Calculated properties

When the (10-10) surface of BaLaZn2Ge2 (space group P-3m1, no. 164) (top layer a half-occupied layer of BaLa, then ZnGe) is calculated with DFT (r2SCAN), the electron work function is 1.68 eV.
We ran DFT (r2SCAN) on the (11-20) surface of La6NiGa2 (space group P-62m, no. 189) (top layer La, then 2 La) and found that its electron work function is 2.91 eV.
We ran DFT (r2SCAN) on the (001) surface of Ta3B4 (space group Immm, no. 71) (top layer Ta, then B) and found that its electron work function is 4.14 eV.
When the (001) surface of CaMnSb2 (space group P4/nmm, no. 129) (top layer Ca, then Sb) is calculated with r²SCAN+rVV10, the electron work function is 2.18 eV.